Calculated properties

Q: What does LC-ωPBE give for a threefold-coordinated Ge with two Si and one Ge neighbours and an unpaired dangling bond, near SiO2 on relaxed Si0.75Ge0.25(001) (1.4 Å into the Si0.75Ge0.25 from interface 1, total charge 0, reaction: Ge• + H2O → Ge-OH + H) (remark: one path at one site in one model; the bonds that change differ from those named; the released atom ends up bonded, not free; the products have a lower arrangement; not checked against measurements)?
A: The ΔE = E_final − E_initial is 0.70 eV.